First-principles data

NbSi₂C₃ [No. 156], neutral point defect Va_Si (site 2 of 2), 24 atoms/cell
functional: PBEsol
DOS within ~0.4 eV of E_F: 0.272 states/eV per atom